| Crystal | Case | Functional | Remark | Result |
|---|---|---|---|---|
| chlorine incorporated in place of oxygen in an amorphous oxide of In, Ga and Zn in the atomic ratio 1:2:1 | Fermi level at the conduction-band minimum, relative to ½Cl2 and ½O2 | HISS | a learned potential made the glass; not checked against measurements | σ(E_f) over sites, q = +1 0.53 eV |
| Zn and Sn co-doped wurtzite AlN (25% and 25% of cation sites, respectively) | zero stress, one Al24Zn12Sn12N48 special quasirandom structure (SQS), single-domain | LDA | not checked against measurements | stiffness matrix element C11 306 GPa; stiffness matrix element C12 128 GPa; stiffness matrix element C13 104 GPa; stiffness matrix element C33 321 GPa; stiffness matrix element C44 79 GPa |
| hydrogen adatom on the (100) face of TiN with both nitrogen and titanium in the terminating layer | - | optB88-vdW//rev-vdW-DF2 | the same calculation in rev-vdW-DF2 missed its lab check | ΔE_form, H2(g) reference 0.19 eV |
| C at the Σ3 (111)[1-10] symmetric tilt grain boundary in fcc Ir | one solute atom per 0.77 nm² | r²SCAN | not checked against measurements | surface binding energy of the solute relative to an interstitial site in bulk Ir, negative for binding, at the most stable site on either fracture surface -2.36 eV |
| bare W(110) versus amorphous Si3N4 with 4.3 NH2 and 4.3 NH per nm² | initial uptake of (cyclopentadienyl)trimethoxohafnium after the inhibitor bis(dimethylamino)dimethylsilane (100 Pa; a full layer wherever it stays), precursor at 10 Pa | transition-state theory on rev-vdW-DF2//r2SCAN+rVV10 (no better than guessing on published processes) | this method missed its lab check on sticking probabilities; first steps on ideal surfaces, not a film's selectivity; one patch of a glass that a learned potential made; the slab has a lower form; this approach missed its lab check on selectivity; uptake on W(110) is rough | log10[uptake rate on W(110) / uptake rate on Si3N4] at 150 °C -14.4; log10[uptake rate on W(110) / uptake rate on Si3N4] at 250 °C -12.3; log10[uptake rate on W(110) / uptake rate on Si3N4] at 350 °C -10.6 |
| gas-phase dissociative ionization e⁻ + BMe2(NCO) → BMe2⁺ + NCO + 2 e⁻ | - | B2GP-PLYP-D3(BJ)//ωB97X-D3(BJ) | not checked against measurements | thermochemical threshold at 0 K 11.93 eV |
| free-standing Al2O3(001) (θ parent phase, C2/m, thickness of 6 cation layers) | indexing cell: 11.8 × 2.9 × 5.6 Å, in-plane lattice: relaxed, reference area: as cut, surfaces: bare | r2SCAN on r2SCAN+rVV10 geometries | not checked against measurements | energy of the crystal that it was cut from relative to the bulk α (corundum, R-3c) phase 54.6 meV per cation |
| argon–iodine neutral-atom pair in isolation | lowest electronic state found, relative to the separated-atom limit | scalar-relativistic PBE0 | not checked against measurements | interatomic potential energy U(r) at r = 2 Å 5.468 eV; interatomic potential energy U(r) at r = 2.2 Å 2.762 eV; interatomic potential energy U(r) at r = 2.4 Å 1.361 eV; interatomic potential energy U(r) at r = 2.6 Å 0.651 eV; interatomic potential energy U(r) at r = 2.8 Å 0.300 eV; interatomic potential energy U(r) at r = 3 Å 0.130 eV |